Within r²SCAN, Ag3F4 [I-42d] is found to have an in-plane (ab) electron effective mass of 7.4 m_e and a m_e*[001] of 4.9 m_e.